Relaxed structures from a DFT study of the reaction W(CH3)6* → W(CH2)(CH3)5* + H* on Si-terminated tetragonal WSi2(112) precovered with 18.5 W per nm²

They can include metastable forms and reference structures, such as a clean host or a free molecule. Learned potentials proposed many of the starting structures, and made any amorphous part.

A slab (Si60W47), relaxed in rev-vdW-DF2 with the first 48 atoms held:
107
Lattice="12.8777 0 0 -3.2607 9.6582 0 0 0 30" pbc="T T F"
Si 3.079 3.092 6
Si 9.518 3.092 6
Si -0.154 6.311 6
Si 6.285 6.311 6
Si 3.051 9.531 6
Si 9.49 9.531 6
Si 5.51 2.3 6.67
Si 11.949 2.3 6.67
Si 2.276 5.519 6.67
Si 8.715 5.519 6.67
Si -0.957 8.739 6.67
Si 5.482 8.739 6.67
W 1.479 1.485 7.321
W 7.918 1.485 7.321
W 4.685 4.705 7.321
W 11.124 4.705 7.321
W 1.451 7.924 7.321
W 7.89 7.924 7.321
Si 3.887 0.671 7.973
Si 10.326 0.671 7.973
Si 0.654 3.89 7.973
Si 7.093 3.89 7.973
Si 3.86 7.109 7.973
Si 10.299 7.109 7.973
Si 3.085 3.098 8.643
Si 9.524 3.098 8.643
Si -0.148 6.317 8.643
Si 6.29 6.317 8.643
Si 3.057 9.537 8.643
Si 9.496 9.537 8.643
W 5.493 2.283 9.294
W 11.932 2.283 9.294
W 2.26 5.503 9.294
W 8.699 5.503 9.294
W -0.973 8.722 9.294
W 5.465 8.722 9.294
Si 1.462 1.468 9.946
Si 7.901 1.468 9.946
Si 4.668 4.688 9.946
Si 11.107 4.688 9.946
Si 1.435 7.907 9.946
Si 7.874 7.907 9.946
Si 3.893 0.676 10.616
Si 10.332 0.676 10.616
Si 0.66 3.896 10.616
Si 7.099 3.896 10.616
Si 3.866 7.115 10.616
Si 10.304 7.115 10.616
W 3.072 3.081 11.298
W 9.506 3.079 11.272
W -0.154 6.308 11.301
W 6.267 6.31 11.278
W 3.052 9.517 11.308
W 9.476 9.532 11.305
Si 5.498 2.284 11.912
Si 8.711 5.524 11.867
Si -0.97 8.732 11.946
Si 11.911 2.273 11.961
Si 2.251 5.481 11.963
Si 5.445 8.701 11.953
Si 11.107 4.697 12.536
Si 1.461 1.491 12.608
Si 7.92 1.458 12.614
Si 4.677 4.691 12.591
Si 1.461 7.921 12.585
Si 7.875 7.916 12.578
W 3.924 0.67 13.214
W 7.116 3.938 13.162
W 10.302 7.15 13.218
W 10.311 0.678 13.281
W 0.652 3.901 13.266
W 3.85 7.077 13.28
Si -0.133 6.278 13.904
Si 9.439 9.534 13.937
Si 9.466 3.022 13.963
Si 3.064 3.087 13.97
Si 6.253 6.31 13.958
Si 3.074 9.492 14.009
Si 8.669 5.646 14.377
Si 5.79 2.325 14.525
Si 5.428 8.614 14.646
Si 11.846 2.336 14.724
Si -0.909 8.882 14.666
Si 2.179 5.426 14.771
W 10.98 4.74 15.075
W 1.378 1.571 15.205
W 4.849 4.634 15.218
W 7.846 7.874 15.222
W 1.454 8.007 15.201
W 7.973 1.303 15.386
W 3.915 1.385 15.945
W 7.824 3.869 15.985
W 10.484 0.617 16.098
W 0.425 3.995 16.225
W 3.779 6.88 16.232
W -0.926 6.838 16.292
W -2.831 8.982 16.437
W 6.535 6.112 16.734
W 2.951 3.864 16.79
W 9.225 6.16 16.759
W 2.915 9.571 16.813
W 10.287 3.07 16.86
W 5.816 2.637 17.064
W 5.419 8.579 17.12
W -0.186 9.05 17.244
W -0.314 1.665 17.333
W 1.464 6.207 17.274
